Calculations on CoHf₂Ni [Amm2] with r²SCAN yield a C11 of 219 GPa, a C12 of 114 GPa, a C13 of 144 GPa, a C22 of 212 GPa, a C23 of 115 GPa and a C33 of 242 GPa.
With r²SCAN, we obtain for AuBPt₃ [C2/m] a C44 of 20.3 GPa, a C55 of 21.9 GPa, a C66 of 65.7 GPa, a C15 of 0.0 GPa, a C25 of 4.8 GPa and a C35 of -7.3 GPa.
Calculations on Ag₅Zn₇ [C2/m] with r²SCAN yield a C44 of 37.2 GPa, a C55 of 17.6 GPa, a C66 of 31.8 GPa, a C15 of -1.0 GPa, a C25 of -1.5 GPa and a C35 of 2.6 GPa.
Calculations on InIrZn [Imma] with r²SCAN yield a C44 of 98.5 GPa, a C55 of 64.4 GPa and a C66 of 66.5 GPa.
With r²SCAN, we obtain for Ba2Au3As [Fmmm] a C11 of 67.9 GPa, a C12 of 30.4 GPa, a C13 of 32.5 GPa, a C22 of 97.6 GPa, a C23 of 60.3 GPa and a C33 of 91.3 GPa.
With r²SCAN, we obtain for ordered ScSe₀.₅S₀.₅ [P6₃/mmc] a C11 of 155 GPa, a C12 of 65.7 GPa, a C13 of 68.2 GPa, a C33 of 177 GPa and a C44 of 82.5 GPa.
Calculations on HfSe₄Ti₂ [C2/m] with r²SCAN yield a C46 of 10.3 GPa.
With r²SCAN, we obtain for MgGaF5 [C2221] a C44 of 58.5 GPa, a C55 of 71.5 GPa and a C66 of 39.7 GPa.
Calculations on Ba₂Co₄Nd₂O₁₁ [P2/m] with r2SCAN+U yield a C44 of 93.9 GPa, a C55 of 67.8 GPa, a C66 of 75.9 GPa, a C15 of -0.6 GPa, a C25 of -0.8 GPa and a C35 of -0.2 GPa.
Calculations on B₄Ta₃Zr [Pmm2] with r²SCAN yield a C11 of 528 GPa, a C12 of 160 GPa, a C13 of 147 GPa, a C22 of 493 GPa, a C23 of 145 GPa and a C33 of 443 GPa.
Calculations on V2C [Pnma] with r²SCAN yield a C11 of 484 GPa, a C12 of 128 GPa, a C13 of 151 GPa, a C22 of 491 GPa, a C23 of 108 GPa and a C33 of 460 GPa.
Calculations on Dy₂Ge₂In [P4/mbm] with r²SCAN yield a C11 of 105 GPa, a C12 of 56.0 GPa, a C13 of 55.9 GPa, a C33 of 142 GPa, a C44 of 55.2 GPa and a C66 of 22.8 GPa.
Calculations on O₆SeY₂ [I4₁/acd] with r²SCAN yield a C11 of 209 GPa, a C12 of 78.2 GPa, a C13 of 81.4 GPa, a C33 of 241 GPa, a C44 of 47.2 GPa and a C66 of 64.8 GPa.
Calculations on SrCa5P4 [C2/m] with r2SCAN+rVV10 yield a C44 of 30.3 GPa, a C55 of 7.4 GPa, a C66 of 36.5 GPa, a C15 of -2.5 GPa, a C25 of -0.6 GPa and a C35 of -2.0 GPa.
Calculations on Ir₃Si₂Sr [P6/mmm] with r²SCAN yield a C11 of 314 GPa, a C12 of 80.7 GPa, a C13 of 149 GPa, a C33 of 351 GPa and a C44 of 107 GPa.
With r²SCAN, we obtain for BiLaO₂S [P2₁/m] a C46 of -11.6 GPa.
With r²SCAN, we obtain for CaNi6In6 [Immm] a C44 of 39.7 GPa, a C55 of 55.4 GPa and a C66 of 41.4 GPa.
With r²SCAN, we obtain for MgIn4Ga [C2/m] a C11 of 54.1 GPa, a C12 of 38.3 GPa, a C13 of 43.2 GPa, a C22 of 53.3 GPa, a C23 of 43.0 GPa and a C33 of 56.3 GPa.
With r²SCAN, we obtain for BCuF₄ [P2₁/c] a C11 of 27.7 GPa, a C12 of 12.4 GPa, a C13 of 11.7 GPa, a C22 of 32.2 GPa, a C23 of 11.9 GPa and a C33 of 39.7 GPa.
With r2SCAN+rVV10, we obtain for AsS₄Y [P1̄] a C45 of 0.6 GPa, a C46 of -2.7 GPa and a C56 of 2.5 GPa.
Calculations on BeLiP [P4/nmm] with r²SCAN yield a C11 of 181 GPa, a C12 of 7.0 GPa, a C13 of 22.8 GPa, a C33 of 119 GPa, a C44 of 44.1 GPa and a C66 of 22.1 GPa.
Calculations on La₆SnTe₅ [C2/m] with r2SCAN+rVV10 yield a C44 of 49.7 GPa, a C55 of 49.8 GPa, a C66 of 32.4 GPa, a C15 of -24.5 GPa, a C25 of 24.1 GPa and a C35 of 0.0 GPa.
With r²SCAN, we obtain for In₄La₄Y₃ [Immm] a C44 of 30.6 GPa, a C55 of 18.0 GPa and a C66 of 21.1 GPa.
With r²SCAN, we obtain for YPt2B2 [C2/c] a C46 of -1.7 GPa.
With r²SCAN, we obtain for Ca₅Ir₁₉P₁₂ [P6̄2m] a C11 of 337 GPa, a C12 of 195 GPa, a C13 of 153 GPa, a C33 of 300 GPa and a C44 of 80.6 GPa.
With r²SCAN, we obtain for Ga₂O₅Ti [P2₁] a C11 of 311 GPa, a C12 of 112 GPa, a C13 of 180 GPa, a C22 of 291 GPa, a C23 of 156 GPa and a C33 of 306 GPa.
With r²SCAN, we obtain for CCl₂N₂Sr₂ [C2/m] a C44 of 17.1 GPa, a C55 of 28.3 GPa, a C66 of 14.2 GPa, a C15 of -8.8 GPa, a C25 of -3.2 GPa and a C35 of -0.4 GPa.
Calculations on BaNd₂NiO₅ [Immm] with r2SCAN+U yield a C44 of 48.1 GPa, a C55 of 82.9 GPa and a C66 of 36.7 GPa.
Calculations on Ga₆NiPt [C2/m] with r²SCAN yield a C11 of 163 GPa, a C12 of 53.8 GPa, a C13 of 70.0 GPa, a C22 of 102 GPa, a C23 of 67.1 GPa and a C33 of 158 GPa.
Calculations on Ca₃Rh [P6₃/m] with r²SCAN yield a C11 of 34.1 GPa, a C12 of 15.8 GPa, a C13 of 27.6 GPa, a C33 of 55.1 GPa and a C44 of 26.1 GPa.
With r²SCAN, we obtain for IrSbSe [Pca21] a C44 of 78.3 GPa, a C55 of 75.2 GPa and a C66 of 78.5 GPa.
Calculations on Ti5Bi2 [C2/m] with r²SCAN yield a C46 of -0.9 GPa.